First-principles data

F absorbed interstitially just under the (100) surface of Rh, F in its lowest-energy position at 2.15–4.3 Å depth, 1.7 atoms nm⁻²
functional: rev-vdW-DF2
F vib. freq. (fixed host, min. of 3 modes): 397 cm^-1
F vibrational frequency (second highest of three modes, frozen lattice): 427 cm^-1
F local vibrational mode (LVM) frequency, highest of three, host frozen: 447 cm^-1

excess fluorine atom in a-Ta₅₀Si₂₀N₃₀, in one cell, at the highest saddle of the easiest endless path, with nearby atoms Ta 2.02, Ta 2.27, N 2.36 Å away
functional: r²SCAN
remark: a learned potential made the glass; no mode is imaginary here, as the unstable one also moves the host
ω_min of the three F vibrational modes in the frozen-host approximation: 86 cm^-1
second-highest of the three vibrational frequencies of F in the frozen host: 281 cm^-1
ν_max of the three F modes (host fixed): 496 cm^-1